Simulation summary

Calculations on GaNaGeSe₃S in P1 with B3LYP yield a calculated bandgap energy of 3.23 eV.
Calculations on Al₂Sc₂InYN₆ in Cm with BEEF-vdW yield a calculated bandgap energy of 1.21 eV.
With DFT (PBEsol), we obtain for YRb₃Cl₆ in R3̄ (on the lattice of Rb3LaCl6) a calculated bandgap energy of 5.09 eV.
Calculations on L10 AuCu in P4/mmm (-1.6% uniaxial strain along [001]) with revTPSS yield a calculated bandgap energy of 0.00 eV.